Task: estimate the HSE06 on r2SCAN geometries result for a Ga atom (bonded to 5 O; to 6 O without the defect; 2.17 Å from the defect) at an O vacancy (charge +2; the missing O was bonded to 3 Ga; nearest metals Ga at 1.7 Å, Ga at 2.1 Å, Ga at 2.2 Å, Ga at 2.4 Å and Ga at 3.2 Å) in In-Ga-O in the amorphous phase (In:Ga at. ratio 1:5) (remark: such values missed their lab check; a learned potential made the glass).
Answer: gallium-71 quadrupolar coupling C_Q 22.7 MHz

Task: estimate the transition-state theory on optB88-vdW//r2SCAN+rVV10 result for the reaction Mo(CO)6 → Mo(CO)5* + CO at a full inhibitor layer of butyltrihydroxysilane (bound by Si(nBu)(OH)3 + H* → SiC4H11O2* + H2O; 2.8 per nm²), less one molecule per cell, on amorphous SiO2 surface with an OH density of 4.1 nm⁻² (1.45 nm² slab cell, gas phase at 10 Pa) (remark: not checked against measurements; an unconfirmed saddle; one patch of a glass that a learned potential made; the slab has a lower form; with estimated vibrations).
Answer: lg(k/s⁻¹) for the reaction starting from the adsorbed state, 250 °C -0.6